First-principles data

crystal  space group  system  functional  remark  result
TaNb3C4  No. 25  -  PBE  -  volume 11.2 Å³ per atom
SbBiSeTe2  -  atomically thin sheet, two layers, turned 180°, Te over Te  HSE06  doubtful  electron affinity 4.25 eV